Calculated properties

La2Ni4GaGe3 (space group P-4m2) by r²SCAN => V_zz(La) 4.53 ×10²¹ V/m², electric field gradient asymmetry η at the lanthanum nucleus 0.40, abs(C_Q) for La 22.6 MHz, highest zero-field quadrupole resonance frequency of the La nuclei 4.76 MHz, V_zz(Ga) -5.55 ×10²¹ V/m², electric field gradient asymmetry η at the gallium nucleus 0.00